Calculated properties

* an isolated pair of neutral He and Be atoms, lowest electronic state found, relative to the separate atoms: scalar-relativistic CCSD(T) (remark: not checked against measurements) two-body interaction energy at 0.6 Å separation 24.88 eV, two-body interaction energy at 0.7 Å separation 15.09 eV, two-body interaction energy at 0.8 Å separation 9.495 eV, two-body interaction energy at 0.9 Å separation 6.272 eV, two-body interaction energy at 1 Å separation 4.391 eV, two-body interaction energy at 1.1 Å separation 3.267 eV
* an isolated pair of neutral Ne and Y atoms, lowest electronic state found, relative to the separate atoms: scalar-relativistic PBE0 (remark: not checked against measurements) two-body interaction energy at 1.8 Å separation 2.625 eV, two-body interaction energy at 2 Å separation 1.243 eV, two-body interaction energy at 2.2 Å separation 0.660 eV, two-body interaction energy at 2.4 Å separation 0.372 eV, two-body interaction energy at 2.6 Å separation 0.231 eV, two-body interaction energy at 2.8 Å separation 0.148 eV
* isolated neutral Ca–Rh atom pair, lowest-energy state found, with respect to the isolated atoms: scalar-relativistic LDA (remark: not checked against measurements) two-body interaction energy at 1.2 Å separation 37.03 eV, two-body interaction energy at 1.3 Å separation 20.58 eV, two-body interaction energy at 1.4 Å separation 10.18 eV, two-body interaction energy at 1.5 Å separation 3.752 eV, two-body interaction energy at 1.6 Å separation -0.071 eV, two-body interaction energy at 1.8 Å separation -3.350 eV
* an isolated pair of neutral O and V atoms, lowest electronic state found, relative to the separate atoms: scalar-relativistic MP2 (remark: not checked against measurements) two-body interaction energy at 0.125 Å separation 9192.3 eV, two-body interaction energy at 0.15 Å separation 6715.6 eV, two-body interaction energy at 0.2 Å separation 3869.5 eV, two-body interaction energy at 0.25 Å separation 2399.7 eV, two-body interaction energy at 0.3 Å separation 1585.2 eV, two-body interaction energy at 0.35 Å separation 1105.4 eV
* an isolated pair of neutral Ne and Sr atoms, lowest electronic state found, relative to the separate atoms: scalar-relativistic PBE0 (remark: not checked against measurements) two-body interaction energy at 1.8 Å separation 3.151 eV, two-body interaction energy at 2 Å separation 1.473 eV, two-body interaction energy at 2.2 Å separation 0.749 eV, two-body interaction energy at 2.4 Å separation 0.429 eV, two-body interaction energy at 2.6 Å separation 0.274 eV, two-body interaction energy at 2.8 Å separation 0.185 eV
* an isolated pair of neutral Ga and Ru atoms, lowest electronic state found, relative to the separate atoms: scalar-relativistic CCSD(T) (remark: not checked against measurements) two-body interaction energy at 0.9 Å separation 226.8 eV, two-body interaction energy at 1 Å separation 143.2 eV, two-body interaction energy at 1.1 Å separation 90.74 eV, two-body interaction energy at 1.3 Å separation 36.12 eV, two-body interaction energy at 1.4 Å separation 22.30 eV, two-body interaction energy at 1.5 Å separation 13.06 eV
* isolated neutral V–W atom pair, lowest-energy state found, with respect to the isolated atoms: scalar-relativistic r2SCAN (remark: not checked against measurements) two-body interaction energy at 0.7 Å separation 650.1 eV, two-body interaction energy at 0.8 Å separation 365.6 eV, two-body interaction energy at 0.9 Å separation 209.0 eV
* isolated neutral Pd–Te atom pair, lowest-energy state found, with respect to the isolated atoms: scalar-relativistic PBE0 (remark: not checked against measurements) two-body interaction energy at 0.35 Å separation 8999.4 eV, two-body interaction energy at 0.4 Å separation 6224.1 eV, two-body interaction energy at 0.45 Å separation 4507.5 eV, two-body interaction energy at 0.5 Å separation 3356.2 eV, two-body interaction energy at 0.6 Å separation 1909.2 eV, two-body interaction energy at 0.7 Å separation 1099.7 eV
* an isolated pair of neutral Sc and Lu atoms, lowest electronic state found, relative to the separate atoms: scalar-relativistic ωB97M-V (remark: not checked against measurements) two-body interaction energy at 0.7 Å separation 601.5 eV, two-body interaction energy at 0.8 Å separation 356.3 eV, two-body interaction energy at 0.9 Å separation 216.3 eV, two-body interaction energy at 1 Å separation 134.8 eV, two-body interaction energy at 1.1 Å separation 86.48 eV, two-body interaction energy at 1.2 Å separation 56.39 eV
* isolated neutral Y–W atom pair, lowest-energy state found, with respect to the isolated atoms: scalar-relativistic r2SCAN (remark: not checked against measurements; lacks spin-orbit coupling, which matters here) two-body interaction energy at 1.8 Å separation 2.210 eV, two-body interaction energy at 2 Å separation -0.889 eV, two-body interaction energy at 2.2 Å separation -1.859 eV
* isolated neutral Ca–Hf atom pair, lowest-energy state found, with respect to the isolated atoms: scalar-relativistic r2SCAN (remark: not checked against measurements) two-body interaction energy at 0.3 Å separation 8238.4 eV, two-body interaction energy at 0.35 Å separation 5489.2 eV, two-body interaction energy at 0.4 Å separation 3767.6 eV, two-body interaction energy at 0.45 Å separation 2628.8 eV, two-body interaction energy at 0.5 Å separation 1875.4 eV, two-body interaction energy at 0.6 Å separation 1026.3 eV
* isolated neutral Ba–Pt atom pair, lowest-energy state found, with respect to the isolated atoms: scalar-relativistic r2SCAN (remark: not checked against measurements) two-body interaction energy at 0.9 Å separation 544.9 eV, two-body interaction energy at 1 Å separation 338.1 eV, two-body interaction energy at 1.1 Å separation 210.3 eV
* an isolated pair of neutral Al and As atoms, lowest electronic state found, relative to the separate atoms: scalar-relativistic MP2 (remark: not checked against measurements) two-body interaction energy at 0.5 Å separation 863.0 eV, two-body interaction energy at 0.6 Å separation 500.5 eV, two-body interaction energy at 0.7 Å separation 287.9 eV, two-body interaction energy at 0.8 Å separation 170.5 eV, two-body interaction energy at 0.9 Å separation 105.7 eV, two-body interaction energy at 1 Å separation 68.33 eV
* an isolated pair of neutral Si and Ru atoms, lowest electronic state found, relative to the separate atoms: scalar-relativistic PBE0 (remark: not checked against measurements) two-body interaction energy at 0.5 Å separation 1156.8 eV, two-body interaction energy at 0.6 Å separation 659.3 eV, two-body interaction energy at 0.7 Å separation 400.5 eV, two-body interaction energy at 0.8 Å separation 251.2 eV, two-body interaction energy at 0.9 Å separation 157.8 eV, two-body interaction energy at 1 Å separation 97.29 eV
* isolated neutral F–Bi atom pair, lowest-energy state found, with respect to the isolated atoms: scalar-relativistic PBE0 (remark: not checked against measurements; lacks spin-orbit coupling, which matters here) two-body interaction energy at 0.9 Å separation 148.6 eV, two-body interaction energy at 1 Å separation 93.33 eV, two-body interaction energy at 1.1 Å separation 56.67 eV, two-body interaction energy at 1.2 Å separation 33.17 eV, two-body interaction energy at 1.3 Å separation 18.33 eV, two-body interaction energy at 1.4 Å separation 9.074 eV
* isolated neutral Ge–Kr atom pair, lowest-energy state found, with respect to the isolated atoms: scalar-relativistic Hartree-Fock (remark: not checked against measurements) two-body interaction energy at 0.25 Å separation 11654.9 eV, two-body interaction energy at 0.3 Å separation 7518.0 eV, two-body interaction energy at 0.35 Å separation 5025.0 eV, two-body interaction energy at 0.4 Å separation 3524.2 eV, two-body interaction energy at 0.45 Å separation 2516.3 eV, two-body interaction energy at 0.5 Å separation 1838.7 eV
* isolated neutral H–Ta atom pair, lowest-energy state found, with respect to the isolated atoms: scalar-relativistic ωB97M-V (remark: not checked against measurements; lacks spin-orbit coupling, which matters here) two-body interaction energy at 1 Å separation 8.290 eV, two-body interaction energy at 1.1 Å separation 4.205 eV, two-body interaction energy at 1.2 Å separation 1.550 eV, two-body interaction energy at 1.3 Å separation -0.158 eV, two-body interaction energy at 1.4 Å separation -1.290 eV
* an isolated pair of neutral Y and Sb atoms, lowest electronic state found, relative to the separate atoms: scalar-relativistic PBE0 (remark: not checked against measurements) two-body interaction energy at 2.2 Å separation -0.363 eV, two-body interaction energy at 2.4 Å separation -1.912 eV
* isolated neutral Be–Pt atom pair, lowest-energy state found, with respect to the isolated atoms: scalar-relativistic PBE0 (remark: not checked against measurements) two-body interaction energy at 0.15 Å separation 9052.0 eV, two-body interaction energy at 0.2 Å separation 4995.9 eV, two-body interaction energy at 0.25 Å separation 3059.6 eV, two-body interaction energy at 0.3 Å separation 2009.7 eV, two-body interaction energy at 0.35 Å separation 1370.5 eV, two-body interaction energy at 0.4 Å separation 956.9 eV
* isolated neutral Ne–Na atom pair, lowest-energy state found, with respect to the isolated atoms: scalar-relativistic MP2 (remark: not checked against measurements) two-body interaction energy at 1.4 Å separation 5.047 eV, two-body interaction energy at 1.5 Å separation 3.167 eV, two-body interaction energy at 1.6 Å separation 2.017 eV, two-body interaction energy at 1.8 Å separation 0.877 eV, two-body interaction energy at 2 Å separation 0.439 eV, two-body interaction energy at 2.2 Å separation 0.259 eV
* isolated neutral N–K atom pair, lowest-energy state found, with respect to the isolated atoms: scalar-relativistic PBE0 (remark: not checked against measurements) two-body interaction energy at 1.4 Å separation 4.143 eV, two-body interaction energy at 1.5 Å separation 2.970 eV, two-body interaction energy at 1.6 Å separation 2.184 eV, two-body interaction energy at 1.8 Å separation 0.514 eV, two-body interaction energy at 2 Å separation -0.561 eV, two-body interaction energy at 2.2 Å separation -0.951 eV
* isolated neutral B–Si atom pair, lowest-energy state found, with respect to the isolated atoms: scalar-relativistic r2SCAN (remark: not checked against measurements) two-body interaction energy at 1.3 Å separation 4.037 eV, two-body interaction energy at 1.4 Å separation 1.000 eV, two-body interaction energy at 1.5 Å separation -0.943 eV, two-body interaction energy at 1.6 Å separation -2.381 eV
* an isolated pair of neutral Kr and In atoms, lowest electronic state found, relative to the separate atoms: scalar-relativistic CCSD(T) (remark: not checked against measurements) two-body interaction energy at 1.5 Å separation 31.22 eV, two-body interaction energy at 1.6 Å separation 21.98 eV, two-body interaction energy at 1.8 Å separation 11.04 eV, two-body interaction energy at 2 Å separation 5.657 eV, two-body interaction energy at 2.2 Å separation 2.946 eV, two-body interaction energy at 2.4 Å separation 1.542 eV
* an isolated pair of neutral F and Co atoms, lowest electronic state found, relative to the separate atoms: scalar-relativistic Hartree-Fock (remark: not checked against measurements) two-body interaction energy at 1.5 Å separation -1.035 eV
* isolated neutral Kr–Sr atom pair, lowest-energy state found, with respect to the isolated atoms: scalar-relativistic ωB97M-V (remark: not checked against measurements) two-body interaction energy at 2.2 Å separation 3.767 eV, two-body interaction energy at 2.4 Å separation 2.011 eV, two-body interaction energy at 2.6 Å separation 1.116 eV, two-body interaction energy at 2.8 Å separation 0.655 eV, two-body interaction energy at 3 Å separation 0.407 eV, two-body interaction energy at 3.25 Å separation 0.234 eV
* an isolated pair of neutral Cr and W atoms, lowest electronic state found, relative to the separate atoms: scalar-relativistic PBE0 (remark: not checked against measurements; lacks spin-orbit coupling, which matters here) two-body interaction energy at 1.6 Å separation 1.966 eV, two-body interaction energy at 1.8 Å separation -0.608 eV, two-body interaction energy at 2 Å separation -1.271 eV
* isolated neutral B–Hg atom pair, lowest-energy state found, with respect to the isolated atoms: scalar-relativistic ωB97M-V (remark: not checked against measurements) two-body interaction energy at 0.2 Å separation 6351.5 eV, two-body interaction energy at 0.25 Å separation 3927.2 eV, two-body interaction energy at 0.3 Å separation 2586.9 eV, two-body interaction energy at 0.35 Å separation 1759.0 eV, two-body interaction energy at 0.4 Å separation 1230.3 eV, two-body interaction energy at 0.45 Å separation 886.4 eV
* isolated neutral Ni–Y atom pair, lowest-energy state found, with respect to the isolated atoms: scalar-relativistic Hartree-Fock (remark: not checked against measurements) two-body interaction energy at 1.2 Å separation 42.53 eV, two-body interaction energy at 1.3 Å separation 27.41 eV, two-body interaction energy at 1.4 Å separation 18.19 eV, two-body interaction energy at 1.5 Å separation 12.66 eV, two-body interaction energy at 1.6 Å separation 9.432 eV, two-body interaction energy at 1.8 Å separation 5.899 eV
* isolated neutral Kr–Re atom pair, lowest-energy state found, with respect to the isolated atoms: scalar-relativistic ωB97M-V (remark: not checked against measurements) two-body interaction energy at 0.8 Å separation 568.0 eV, two-body interaction energy at 0.9 Å separation 354.3 eV, two-body interaction energy at 1 Å separation 225.6 eV
* isolated neutral K–Cd atom pair, lowest-energy state found, with respect to the isolated atoms: scalar-relativistic LDA (remark: not checked against measurements) two-body interaction energy at 0.25 Å separation 9489.6 eV, two-body interaction energy at 0.3 Å separation 6331.6 eV, two-body interaction energy at 0.35 Å separation 4281.7 eV, two-body interaction energy at 0.4 Å separation 2997.8 eV, two-body interaction energy at 0.45 Å separation 2169.7 eV, two-body interaction energy at 0.5 Å separation 1612.4 eV
* an isolated pair of neutral Ca and Se atoms, lowest electronic state found, relative to the separate atoms: scalar-relativistic PBE0 (remark: not checked against measurements) two-body interaction energy at 0.6 Å separation 692.3 eV, two-body interaction energy at 0.7 Å separation 424.4 eV, two-body interaction energy at 0.8 Å separation 274.7 eV, two-body interaction energy at 0.9 Å separation 181.3 eV, two-body interaction energy at 1 Å separation 119.6 eV, two-body interaction energy at 1.1 Å separation 78.63 eV
* an isolated pair of neutral Cl and Rb atoms, lowest electronic state found, relative to the separate atoms: scalar-relativistic r2SCAN (remark: not checked against measurements) two-body interaction energy at 1.1 Å separation 86.10 eV, two-body interaction energy at 1.2 Å separation 58.20 eV, two-body interaction energy at 1.3 Å separation 40.04 eV, two-body interaction energy at 1.4 Å separation 28.08 eV, two-body interaction energy at 1.5 Å separation 19.77 eV, two-body interaction energy at 1.6 Å separation 13.27 eV